* Sc9ZrAl2 in P4/mmm, neutral Al-on-Sc antisite (site 1 of 4), 24-atom cell, from the pure elements: SCAN+rVV10 (remark: doubtful: it includes the strain energy of another functional's geometry) defect formation energy -0.7 eV
* Zr3Pd12In in P4/mmm, point defect V_Zr× (site 1 of 2), supercell size: 32 atoms, reference: pure elements: SG4 (remark: doubtful: it includes the strain energy of another functional's geometry) defect formation energy 5.3 eV
* In6P2As3Sb in P2/m, point defect Sb_P×, supercell size: 24 atoms, reference: pure elements: DFT-PBEsol defect formation energy 0.0 eV
* Ta2VO6 in P-31m, neutral H interstitial, 27-atom cell, from the pure elements: hybrid DFT (HSE06) (remark: doubtful: it includes the strain energy of another functional's geometry) defect formation energy 0.9 eV
* Rb2KTeH in P4/mmm, point defect K_i×, supercell size: 40 atoms, reference: pure elements: vdW-DF-cx (remark: doubtful: it includes the strain energy of another functional's geometry) defect formation energy 2.4 eV
* La5Zn2Sn in I4/mcm, neutral La interstitial, 32-atom cell, from the pure elements: DFT-PBEsol defect formation energy 0.7 eV
* Ca2Au4Zn3Sn in P-4m2, point defect V_Zn× (8-fold site), supercell size: 30 atoms, reference: pure elements: PET-OMAD-S (machine-learned potential) defect formation energy 0.7 eV
* Sr2Au4InSi3 in P-4m2, neutral Si vacancy (4-fold site), 30-atom cell, from the pure elements: PET-OMat-S (machine-learned potential) defect formation energy 0.1 eV
* ScPt2Zn in I4/mmm, neutral Sc-on-Pt antisite, 32-atom cell, from the pure elements: DFT-PBEsol defect formation energy 1.6 eV
* ordered In0.25Ga0.25Al0.5Sb in P-42m, point defect V_Sb×, supercell size: 32 atoms, reference: pure elements: DFT (r2SCAN) defect formation energy 0.4 eV
* Ir2RhAl3 in P4/mmm, point defect V_Rh×, supercell size: 24 atoms, reference: pure elements: MACE-MPA-0 (machine-learned potential) defect formation energy 2.1 eV
* PdNi7Ge2Si6 in Pm, point defect Ge_i×, supercell size: 32 atoms, reference: pure elements: DFT (r2SCAN) defect formation energy 3.8 eV
* Ca2Pd3Ag in P6_3/mmc, point defect V_Ag×, supercell size: 36 atoms, reference: pure elements: TPSS (remark: doubtful: it includes the strain energy of another functional's geometry) defect formation energy 1.1 eV
* LuPdAs in P31m, point defect H_i×, supercell size: 27 atoms, reference: pure elements: DFT (r2SCAN) defect formation energy 0.8 eV
* La5PSe4 in I4/mmm, point defect P_i×, supercell size: 30 atoms, reference: pure elements: hybrid DFT (HSE06) (remark: doubtful: it includes the strain energy of another functional's geometry) defect formation energy 1.0 eV
* PtAu2Cu3 in C2/m, point defect Cu_Pt×, supercell size: 36 atoms, reference: pure elements: r²SCAN+D3(BJ)-ATM (remark: doubtful: it includes the strain energy of another functional's geometry) defect formation energy 0.5 eV